Pca2_1 ZrO2 (100) slab in vacuum (6 cation layers), polarization along c, 1×2 supercell of 51 Å², unpassivated, 1 Ba on Zr sites plus 1 V_O, dopants in the central layers by r2SCAN on r2SCAN+rVV10 geometries (remark: not checked against measurements) -> solution energy (taking up rock-salt BaO and giving off monoclinic ZrO2) 1.518 eV per Ba, magnitude of the change on doping in the vacuum-level step 0.81 eV
a free-standing (100) film of 6 cation layers cut from polar orthorhombic (Pca21) Hf0.5Zr0.5O2, polar axis c, Hf and Zr in alternate planes, 1×2 cell, bare, doped with 1 Ba for Hf and 1 O vacancy per 51 Å² cell, dopants in the outermost cation layer at the face with the lower vacuum level before doping by r2SCAN+rVV10 (remark: not checked against measurements) -> solution energy (taking up rock-salt BaO and giving off monoclinic HfO2) -1.288 eV per Ba, change on doping in the vacuum-level step (face with the higher vacuum level before doping minus face with the lower vacuum level before doping) 1.85 eV